r2SCAN+rVV10 gives SbNS2Cl8 (#14) an EFG tensor eigenvalue V_zz for Sb of -0.48 ×10²¹ V/m², a quadrupole asymmetry parameter for antimony of 0.77, a magnitude of the Sb quadrupole coupling constant of 6.32 MHz, a highest nuclear quadrupole resonance frequency of antimony of 1.74 MHz, an EFG tensor eigenvalue V_zz for N of -8.06 ×10²¹ V/m² and a quadrupole asymmetry parameter for nitrogen of 0.06.
r2SCAN+rVV10 gives NaLi2PuBi2 (#164) an EFG tensor eigenvalue V_zz for Na of -0.15 ×10²¹ V/m², a quadrupole asymmetry parameter for sodium of 0.07, a magnitude of the Na quadrupole coupling constant of 0.377 MHz, a highest nuclear quadrupole resonance frequency of sodium of 0.189 MHz, an EFG tensor eigenvalue V_zz for Li of 0.04 ×10²¹ V/m² and a quadrupole asymmetry parameter for lithium of 0.00.
DFT-r2SCAN gives Ca2IrZn (Amm2) an EFG tensor eigenvalue V_zz for Zn of -7.96 ×10²¹ V/m², a quadrupole asymmetry parameter for zinc of 0.49, a magnitude of the Zn quadrupole coupling constant of 23.5 MHz and a highest nuclear quadrupole resonance frequency of zinc of 6.75 MHz.
DFT-r2SCAN predicts that MgV4S8 (R-3m) has an EFG tensor eigenvalue V_zz for Mg of -0.35 ×10²¹ V/m², a quadrupole asymmetry parameter for magnesium of 0.00, a magnitude of the Mg quadrupole coupling constant of 1.70 MHz and a highest nuclear quadrupole resonance frequency of magnesium of 0.510 MHz.
DFT-r2SCAN predicts that MgSnGeO5 (#15) has an EFG tensor eigenvalue V_zz for Ge of -3.87 ×10²¹ V/m², a quadrupole asymmetry parameter for germanium of 0.40, a magnitude of the Ge quadrupole coupling constant of 18.3 MHz and a highest nuclear quadrupole resonance frequency of germanium of 3.02 MHz.
DFT-r2SCAN predicts that SrPd2P2 (#123) has an EFG tensor eigenvalue V_zz for Sr of -2.01 ×10²¹ V/m², a quadrupole asymmetry parameter for strontium of 0.00, a magnitude of the Sr quadrupole coupling constant of 14.8 MHz, a highest nuclear quadrupole resonance frequency of strontium of 2.47 MHz, an EFG tensor eigenvalue V_zz for P of 7.52 ×10²¹ V/m² and a quadrupole asymmetry parameter for phosphorus of 0.00.
DFT-r2SCAN gives Zr2NbGa2 (P4/mbm) an EFG tensor eigenvalue V_zz for Zr of 2.01 ×10²¹ V/m², a quadrupole asymmetry parameter for zirconium of 0.02, a magnitude of the Zr quadrupole coupling constant of 8.55 MHz, a highest nuclear quadrupole resonance frequency of zirconium of 2.56 MHz, an EFG tensor eigenvalue V_zz for Nb of 7.35 ×10²¹ V/m² and a quadrupole asymmetry parameter for niobium of 0.00.
DFT-r2SCAN predicts that La7Rh5In6Ge3 (#174) has an EFG tensor eigenvalue V_zz for Ge of 9.25 ×10²¹ V/m², a quadrupole asymmetry parameter for germanium of 0.15, a magnitude of the Ge quadrupole coupling constant of 43.8 MHz and a highest nuclear quadrupole resonance frequency of germanium of 7.29 MHz.
DFT-r2SCAN predicts that YSc2Ag2 (#127) has an EFG tensor eigenvalue V_zz for Y of 7.30 ×10²¹ V/m², a quadrupole asymmetry parameter for yttrium of 0.00, an EFG tensor eigenvalue V_zz for Sc of -1.90 ×10²¹ V/m², a quadrupole asymmetry parameter for scandium of 0.70, a magnitude of the Sc quadrupole coupling constant of 10.1 MHz and a highest nuclear quadrupole resonance frequency of scandium of 2.06 MHz.
DFT-r2SCAN predicts that KZn2(BO3)Br2 (#155) has an EFG tensor eigenvalue V_zz for O of -6.34 ×10²¹ V/m², a quadrupole asymmetry parameter for oxygen of 0.88, a magnitude of the O quadrupole coupling constant of 3.93 MHz, a highest nuclear quadrupole resonance frequency of oxygen of 1.06 MHz, an EFG tensor eigenvalue V_zz for Br of 20.2 ×10²¹ V/m² and a quadrupole asymmetry parameter for bromine of 0.00.
r2SCAN+rVV10 gives SrPb2MgCl8 (#10) an EFG tensor eigenvalue V_zz for Mg of 0.161 ×10²¹ V/m², a quadrupole asymmetry parameter for magnesium of 0.99, a magnitude of the Mg quadrupole coupling constant of 0.772 MHz and a highest nuclear quadrupole resonance frequency of magnesium of 0.205 MHz.
DFT-r2SCAN predicts that Na2CdTiF8 (#65) has an EFG tensor eigenvalue V_zz for Na of -0.50 ×10²¹ V/m², a quadrupole asymmetry parameter for sodium of 0.80, a magnitude of the Na quadrupole coupling constant of 1.26 MHz, a highest nuclear quadrupole resonance frequency of sodium of 0.691 MHz, an EFG tensor eigenvalue V_zz for Cd of -22.5 ×10²¹ V/m² and a quadrupole asymmetry parameter for cadmium of 0.51.
r2SCAN+rVV10 predicts that C10H13Cl2NO4 (#2) has an EFG tensor eigenvalue V_zz for N of -1.93 ×10²¹ V/m², a quadrupole asymmetry parameter for nitrogen of 0.94, a magnitude of the N quadrupole coupling constant of 0.954 MHz and a highest nuclear quadrupole resonance frequency of nitrogen of 0.939 MHz.
r2SCAN+rVV10 gives RbBiZnSe3 (#11) an EFG tensor eigenvalue V_zz for Rb of -1.60 ×10²¹ V/m², a quadrupole asymmetry parameter for rubidium of 0.74, a magnitude of the Rb quadrupole coupling constant of 5.16 MHz, a highest nuclear quadrupole resonance frequency of rubidium of 2.81 MHz, an EFG tensor eigenvalue V_zz for Bi of -8.49 ×10²¹ V/m² and a quadrupole asymmetry parameter for bismuth of 0.32.
DFT-r2SCAN predicts that V6Mn5Co (Immm) has an EFG tensor eigenvalue V_zz for Co of -0.18 ×10²¹ V/m², a quadrupole asymmetry parameter for cobalt of 0.34, a magnitude of the Co quadrupole coupling constant of 1.84 MHz and a highest nuclear quadrupole resonance frequency of cobalt of 0.389 MHz.
DFT-r2SCAN predicts that K2PbGeO4 (#31) has an EFG tensor eigenvalue V_zz for K of 2.11 ×10²¹ V/m², a quadrupole asymmetry parameter for potassium of 0.93, a magnitude of the K quadrupole coupling constant of 3.08 MHz, a highest nuclear quadrupole resonance frequency of potassium of 1.75 MHz, an EFG tensor eigenvalue V_zz for Pb of -38.8 ×10²¹ V/m² and a quadrupole asymmetry parameter for lead of 0.70.